Calculated properties

| compound | symmetry | system | measured | functional | result |
|---|---|---|---|---|---|
| Ru | - | - | a = 2.7, c = 4.27 Å, density = 12.41 g/cm³ (hcp, 298 K) | PBEsol | lattice constant a 2.689 Å; lattice constant c 4.250 Å; density 12.61 g/cm³; mean distance to the nearest neighbour 2.632 Å |
| ZrTiN2 | C2/m | - | - | r²SCAN | lattice constant a 13.68 Å; lattice constant b 3.128 Å; lattice constant c 6.256 Å; density 6.393 g/cm³; mean distance to the nearest neighbour 2.169 Å; β of the conventional cell 103.3 ° |
| Pb3STe2 | I4/mmm, no. 139 | -2.4% strain applied along the [001] axis | - | PBEsol | lattice constant a 4.458 Å; lattice constant c 18.31 Å; density 8.295 g/cm³; mean distance to the nearest neighbour 2.985 Å; shortest distance from Te to its first shell of neighbours 3.115 Å; longest distance from Te to its first shell of neighbours 3.183 Å |
| GaAlP2 | R3m, no. 160 | biaxial ε∥ = -2.4%, (0001) plane | - | PBEsol | lattice constant a 3.765 Å; lattice constant c 38.26 Å; density 3.366 g/cm³; mean distance to the nearest neighbour 2.327 Å; shortest distance from Ga to its first shell of neighbours 2.323 Å; longest distance from Ga to its first shell of neighbours 2.352 Å |